Computed values

When CuSeO$_{4}$ (001) in #2 is calculated with r2SCAN+U+rVV10, the surface energy is 0.20 J/m².
We ran r2SCAN+U on Al$_{2}$Ni$_{5}$O$_{8}$ (001) in #71 and found that its surface energy is 1.11 J/m².
We ran r2SCAN meta-GGA on In$_{3}$GeO$_{6}$ (130) in #36 and found that its surface energy is 0.52 J/m².
We ran r2SCAN+rVV10 on SnIn$_{6}$Pb$_{11}$Te$_{12}$I$_{6}$ (201) in #8 and found that its surface energy is 0.29 J/m².
When β-PbO$_{2}$ (101) in #136 is calculated with r2SCAN meta-GGA, the surface energy is 0.98 J/m².
When GaCuTeS (11-1) in #9 is calculated with r2SCAN meta-GGA, the surface energy is 0.42 J/m².
When TiZr$_{3}$Pb$_{4}$O$_{12}$ (001) in #107 is calculated with r2SCAN meta-GGA, the surface energy is 0.70 J/m².
When the (001) surface of Li4BaCa2Si2N6 in C2/m is calculated with r2SCAN meta-GGA (remark: perhaps lowered by a distortion), the surface energy is 0.85 J/m².
When V$_{6}$Sr$_{4}$Ba$_{6}$O$_{25}$ (10-11) in #143 is calculated with r2SCAN meta-GGA, the surface energy is 0.65 J/m².
We ran r2SCAN+rVV10 on BiBaRbTeO$_{6}$ (111) in #216 (remark: perhaps lowered by a distortion) and found that its surface energy is 0.93 J/m².
We ran r2SCAN meta-GGA on Ga$_{3}$Pt$_{2}$ (01-11) in #164 and found that its surface energy is 0.86 J/m².
When IrAlLa$_{2}$O$_{6}$ (100) in #14 is calculated with DFT (PBEsol), the surface energy is 1.57 J/m².